transition-state theory on rev-vdW-DF2//r2SCAN+rVV10 predicts that the reaction Mo(NtBu)2(NMe2)* + H2 → MoH(NtBu)(NHtBu)(NMe2)* on OH-terminated a-SiO₂ (4.1 groups/nm²) following O–H* + Mo[NC(CH3)3]2[N(CH3)2]2(g) → O–Mo[NC(CH3)3]2[N(CH3)2]* + HN(CH3)2(g) (surface cell area 1.45 nm², p = 10 Pa) (remark: not checked against measurements; one patch of a glass that a learned potential made; the product can fall back, so it assumes a further step that takes 1 s; the slab has a lower form; with estimated vibrations) has a log10 of the site-normalised net rate (s⁻¹) at 150 °C, parallel reactions not considered of -16.4, a log10 of the site-normalised net rate (s⁻¹) at 250 °C, parallel reactions not considered of -15.4, a log10 of the site-normalised net rate (s⁻¹) at 350 °C, parallel reactions not considered of -14.8 and a log10 of the site-normalised net rate (s⁻¹) at 450 °C, parallel reactions not considered of -14.3.